DFT results

Crystal; System; Theory; Remark; Reaction energy (electronic) [eV]; Reaction Gibbs energy at 200 °C with all gaseous species at partial pressures of 1 bar [eV]; Reaction Gibbs energy at 300 °C with all gaseous species at partial pressures of 1 bar [eV]; Reaction Gibbs energy at 400 °C with all gaseous species at partial pressures of 1 bar [eV]
reaction Ta(CH3O)5(g) + 2 SiH4(g) → TaSi2(s) + 5 CO(g) + 23/2 H2(g); -; optB88-vdW//rev-vdW-DF2; this method missed its lab check, putting depositions too far uphill; 10.29; 0.25; -1.43; -3.12
reaction MoO2I2(g) + 3/2 Si2H6(g) → Mo(s) + SiI2(g) + 2 SiO(g) + 9/2 H2(g); -; RPBE//rev-vdW-DF2; this method missed its lab check, putting depositions too far uphill; 3.33; 0.13; -0.48; -1.09
reaction 1/2 [Al(CH3)2Cl]2(g) + 1/3 [CuCl]3(g) → Cu(s) + Al(CH3)Cl2(g) + CH3(g); -; optB88-vdW//rev-vdW-DF2; this method missed its lab check, putting depositions too far uphill; 1.19; 0.25; 0.07; -0.10
rhodium deposition via RhH(CO)4(g) + 2 H2O2(g) → Rh(s) + 4 CO2(g) + 5/2 H2(g); -; RPBE//rev-vdW-DF2; this method missed its lab check, putting depositions too far uphill; -7.58; -9.52; -9.85; -10.18
reaction RuH2(PF3)4(g) + 1/2 [Al(N(CH3)2)3]2(g) → RuAl(s) + 3/2 HN(CH3)2(g) + 4 PF3(g) + 3/2 CH3NCH2(g) + H2(g); -; RPBE//rev-vdW-DF2; this method missed its lab check, putting depositions too far uphill; 2.63; -2.74; -3.76; -4.77
net deposition reaction Ni(PF3)4 (g) + 2⁄3 Si3H8 (g) -> NiSi2 (s) + 4 PF3 (g) + 8⁄3 H2 (g); -; rev-vdW-DF2; this method missed its lab check, putting depositions too far uphill; 0.37; -3.11; -3.76; -4.40
reaction Ir(cod)Cp(g) + 13 HCOOH(g) → Ir(s) + 26 CO(g) + 43/2 H2(g); cod: 1,5-cyclooctadiene; r2SCAN+rVV10//rev-vdW-DF2; this method missed its lab check, putting depositions too far uphill; 34.49; 6.45; 1.77; -2.93
the reaction 3 MoH2Cp2(g) + SiCl4(g) + 8 H2(g) → Mo3Si(s) + 3 CpH(g) + 15/2 C2H4(g) + 4 HCl(g); -; r2SCAN+rVV10//rev-vdW-DF2; this method missed its lab check, putting depositions too far uphill; 2.16; -0.12; -0.81; -1.47
reaction 7 AlH3(N(CH3)3)(g) + TiF4(g) → Al3Ti(s) + 4 AlH2F(g) + 7 N(CH3)3(g) + 13/2 H2(g); -; RPBE//rev-vdW-DF2; this method missed its lab check, putting depositions too far uphill; 1.02; -5.49; -6.72; -7.95
reaction 6 AlH3(N(CH3)3)(g) + 1/2 [ScCl3]2(g) → Al3Sc(s) + 3 AlCl(g) + 6 N(CH3)3(g) + 9 H2(g); -; optB88-vdW//rev-vdW-DF2; this method missed its lab check, putting depositions too far uphill; 5.56; -1.72; -3.13; -4.54
reaction 1/2 [CoCl2]2(g) + 8 SiH2Cl2(g) → CoSi2(s) + 6 SiHCl3(g) + 5 H2(g); -; RPBE//rev-vdW-DF2; this method missed its lab check, putting depositions too far uphill; -3.11; -3.93; -4.06; -4.20
reaction Ru(EtCp)(dmpd)(g) + 4 CH3CH2OH(g) → Ru(s) + 4 CH3CHO(g) + 7 C2H4(g); dmpd: 2,4-dimethylpentadienyl; optB88-vdW//rev-vdW-DF2; this method missed its lab check, putting depositions too far uphill; 5.48; -0.23; -1.26; -2.28
the reaction 5/3 CuAl2(s) + AlH(CH3)2(g) → 2/3 Al4C3(s) + 5/3 CuAl(s) + 7/2 H2(g); -; optB88-vdW//rev-vdW-DF2; this method missed its lab check, putting depositions too far uphill; -0.76; -2.11; -2.28; -2.46
reaction Rh(Me-amd)(CO)2(g) + [Al(CH3)2Cl]2(g) + 2 H2(g) → RhAl(s) + Al(Me-amd)Cl2(g) + 2 CO(g) + 4 CH4(g); Me-amd: N,N'-dimethylacetamidinate; optB88-vdW//rev-vdW-DF2; this method missed its lab check, putting depositions too far uphill; -3.67; -5.21; -5.56; -5.90
reaction 13/15 Al3Ta(s) + TaCl5(g) → 5/3 AlCl3(s) + 14/15 Ta2Al(s); -; optB88-vdW//rev-vdW-DF2; this method missed its lab check, putting depositions too far uphill; -3.05; -1.94; -1.72; -1.50
reaction 2 Ru(acac)3(g) + 12 SiH2Cl2(g) → Ru2Si3(s) + 9 SiCl2(g) + 9 C2H2(g) + 12 CO(g) + 21 H2(g) + 6 HCl(g); acac: acetylacetonate; r2SCAN+rVV10//rev-vdW-DF2; this method missed its lab check, putting depositions too far uphill; 60.25; 25.72; 19.59; 13.43
reaction Ta((CH3)3CN)(N(CH3)2)3(g) + 3 [Al(CH3)2Cl]2(g) → Al3Ta(s) + 3 Al(CH3)Cl2(g) + CH3C(CH2)CH3(g) + 3 CH3NCH2(g) + 3/2 C2H4(g) + HCN(g) + 2 H2(g) + 5 CH4(g); -; RPBE//rev-vdW-DF2; this method missed its lab check, putting depositions too far uphill; 6.34; -2.65; -4.32; -5.97
the reaction Ru(EtCp)2(g) + 1/3 Si3H8(g) → RuSi(s) + 2 cyclo[C(CHCH3)CHCHCHCH](g) + 7/3 H2(g); -; RPBE//rev-vdW-DF2; this method missed its lab check, putting depositions too far uphill; 0.79; -1.63; -2.06; -2.49
reaction Ti(N(CH3)2)2Cl2(g) + 3 SiH3N(CH3)2(g) → TiSi2(s) + 5 CH3NCH2(g) + SiCl2(g) + 7 H2(g); -; optB88-vdW//rev-vdW-DF2; this method missed its lab check, putting depositions too far uphill; 8.83; 2.25; 1.11; -0.05
reaction 9/2 Mo(s) + CH3CH2OH(g) → 2 Mo2C(s) + 1/2 MoO2(s) + 3 H2(g); -; rev-vdW-DF2; not checked against measurements; -1.44; -2.97; -3.15; -3.34
reaction WCl5(g) + 9/4 Si2H6(g) → WSi2(s) + 5/2 SiCl2(g) + 27/4 H2(g), per WCl5 consumed; -; rev-vdW-DF2; this method missed its lab check, putting depositions too far uphill; -1.40; -4.99; -5.66; -6.34
reaction 6 Al(CH3CH(CH2)CH3)3(g) + Ru(dmbd)(CO)3(g) → RuAl6(s) + dmbd(g) + 9 CH3CH(CH3)CH3(g) + 9 CH3C(CH2)CH3(g) + 3 CO(g); dmbd: 2,3-dimethylbutadiene; RPBE//rev-vdW-DF2; this method missed its lab check, putting depositions too far uphill; -3.25; -14.61; -16.82; -19.00
reaction MoO2Br2(g) + 10 SiH3Cl(g) → MoSi2(s) + SiBr2(g) + 5 SiCl2(g) + 2 SiO(g) + 15 H2(g); -; rev-vdW-DF2; this method missed its lab check, putting depositions too far uphill; 7.78; 0.01; -1.43; -2.89
reaction Ni(tmeda)Cl2(g) + 2 SiH2Cl2(g) → NiSi(s) + tmeda(g) + SiCl2(g) + 4 HCl(g); tmeda: tetramethylethylenediamine; r2SCAN+rVV10//rev-vdW-DF2; this method missed its lab check, putting depositions too far uphill; 3.68; 1.37; 0.93; 0.50